## thermal atomic layer deposition of CoSi2 on the silicon-terminated (111) surface of CoSi2 from Co(TMEDA)Cl2 followed by SiH2Cl2, doses: 10 Pa for 2 s then 100 Pa for 10 s, with 5 s purges, tmeda: tetramethylethylenediamine
a mean-field microkinetic model on RPBE//rev-vdW-DF2 (worse than guessing on published processes) results
remark: this model missed its lab check; growth from the precursor alone may be false; the precursor already loosens a ligand as it lands; the model has no sink for the precursor's carbon, so any that stays limits growth; some by-products' volatility is assumed; saturation is unsure, as dense layers rebuild the surface; no growth of CoSi2; that may be false, as this functional puts deposition too far uphill
net growth per cycle of cobalt at a deposition temperature of 100 °C: 0.00 atoms/nm²
net growth per cycle of silicon at a deposition temperature of 100 °C: 0.00 atoms/nm²
net growth per cycle of cobalt at a deposition temperature of 200 °C: 0.00 atoms/nm²
net growth per cycle of silicon at a deposition temperature of 200 °C: 0.00 atoms/nm²
net growth per cycle of cobalt at a deposition temperature of 300 °C: 0.00 atoms/nm²
net growth per cycle of silicon at a deposition temperature of 300 °C: 0.00 atoms/nm²